{"formula": "Sn2ScTaO6", "sg": "P4/mmm, no. 123", "xc": "LDA", "energy of formation [eV per atom]": -2.6}
{"formula": "Al4Se3S", "sg": "P3m1", "xc": "PBE+D3", "energy of formation [eV per atom]": -0.8}
{"formula": "Na6CSe", "sg": "Pmmm, no. 47", "xc": "PBEsol", "energy of formation [eV per atom]": 0.2}
{"formula": "SrTi3O6", "sg": "R32, no. 155", "xc": "revPBE", "remark": "doubtful: it includes the strain energy of another functional's geometry", "energy of formation [eV per atom]": -2.9}
{"formula": "Au4Cu2Pd3Sn3", "sg": "P3m1, no. 156", "xc": "MACE-MPA-0 (machine-learned potential)", "energy of formation [eV per atom]": 0.0}
{"formula": "SnCSi2O8", "sg": "Pmmm, no. 47", "xc": "MACE-MPA-0 (machine-learned potential)", "energy of formation [eV per atom]": -1.4}
{"formula": "PdAuSn8", "sg": "C222, no. 21", "xc": "PBE", "energy of formation [eV per atom]": -0.1}
{"formula": "jacutingaite (Pt2HgSe3)", "xc": "SCAN", "remark": "doubtful: it includes the strain energy of another functional's geometry", "energy of formation [eV per atom]": -0.4}
{"formula": "HfNbC2", "sg": "P4/mmm, no. 123", "xc": "PBEsol", "energy of formation [eV per atom]": -0.8}
{"formula": "MnSi", "sg": "P63/mmc", "case": "started as NiAs type", "xc": "LDA", "energy of formation [eV per atom]": -0.4, "measured": "MnSi (P213): formation enthalpy -60.7 kJ/mol, or -0.315 eV/atom (298 K)"}
{"formula": "Ag2CuAl", "sg": "I-4m2, no. 119", "xc": "PBEsol", "energy of formation [eV per atom]": -0.1}
{"formula": "AlB3N2P2", "sg": "P3m1, no. 156", "xc": "PBE+D3(BJ)", "energy of formation [eV per atom]": -0.3}
{"formula": "ZrGeSiO6", "sg": "P2, no. 3", "xc": "PBEsol", "energy of formation [eV per atom]": -2.4}
{"formula": "InGaAsCl", "sg": "P3m1", "xc": "r2SCAN", "remark": "doubtful: it includes the strain energy of another functional's geometry", "energy of formation [eV per atom]": -0.3}
{"formula": "ReTe2", "sg": "P63/mmc, no. 194", "xc": "r2SCAN", "remark": "doubtful: it includes the strain energy of another functional's geometry", "energy of formation [eV per atom]": 0.1}
{"formula": "In2Ga3Sb5", "sg": "R3m, no. 160", "xc": "MACE-MPA-0 (machine-learned potential)", "energy of formation [eV per atom]": -0.1}
{"formula": "zinc-blende SnGe", "xc": "MS2", "remark": "doubtful: it includes the strain energy of another functional's geometry", "energy of formation [eV per atom]": 0.0}
{"formula": "TmCu5Co4Sn4", "sg": "I4/mcm, no. 140", "xc": "PBE", "energy of formation [eV per atom]": -0.1}
{"formula": "CuAlAsBr", "sg": "I212121, no. 24", "xc": "LDA", "remark": "doubtful: it includes the strain energy of another functional's geometry", "energy of formation [eV per atom]": -0.3}
{"formula": "IrAgNiAl9", "sg": "P4mm, no. 99", "xc": "LDA", "energy of formation [eV per atom]": -0.2}
{"formula": "LiSr3TaO6", "sg": "R-3c, no. 167", "xc": "PW91", "energy of formation [eV per atom]": -3.1}
{"formula": "Ba2ZrTiO6", "sg": "P4mm, no. 99", "xc": "SevenNet-0 (machine-learned potential)", "energy of formation [eV per atom]": -3.2}
{"formula": "CeLaTa2Te2", "sg": "P4mm, no. 99", "xc": "PBE", "energy of formation [eV per atom]": -0.3}
{"formula": "Tl3Cl2I", "sg": "P-6m2", "xc": "PBE", "energy of formation [eV per atom]": -0.9}
{"formula": "half-Heusler TiNiSi", "xc": "rev-vdW-DF2", "remark": "doubtful: it includes the strain energy of another functional's geometry", "energy of formation [eV per atom]": -0.8}
{"formula": "YSc3InN5", "sg": "I4mm", "xc": "MACE-MPA-0 (machine-learned potential)", "energy of formation [eV per atom]": -1.4}
{"formula": "Ta2Nb5C7", "sg": "C2/m, no. 12", "case": "C2/m atomic arrangement with 38% mixed pairs", "xc": "PBE", "energy of formation [eV per atom]": -0.6}
{"formula": "HfZrO4", "sg": "Cmmm", "xc": "PBEsol", "energy of formation [eV per atom]": -3.5}
{"formula": "Na2La2Si3O10", "sg": "I4/mmm, no. 139", "xc": "PBEsol", "energy of formation [eV per atom]": -2.8}
{"formula": "21R-SiC", "sg": "R3m, no. 160", "xc": "PBE", "energy of formation [eV per atom]": -0.3, "measured": "SiC (phase not stated): formation enthalpy -15 kcal/mol (298 K)"}
{"formula": "SrSc2TiO6", "sg": "P4/mmm, no. 123", "xc": "PBEsol", "energy of formation [eV per atom]": -2.6}
{"formula": "Au2CuSn3", "sg": "C2/m", "xc": "PBEsol", "energy of formation [eV per atom]": -0.2}